Computed values

crystal	symmetry	system	functional	remark	average DOS within approximately ±0.2 eV of the Fermi level [states/eV per atom]
CaSi$_{2}$SrZn$_{2}$	P$\bar{3}$m1	(11$\bar{2}$0) facet, 10.5-Å-thick slab	PBEsol	-	0.148
Pt$_{8}$Ti	I4/mmm	(100) facet, 4.1-Å-thick slab	PBEsol	-	1.922
ordered Zr$_{0.75}$Ti$_{0.25}$N	I4/mmm	(100) facet, 6.7-Å-thick slab	r²SCAN	doubtful	0.394
In$_{4}$NiSr	Cmcm	(110) facet, 8.6-Å-thick slab	r2SCAN+rVV10	-	0.600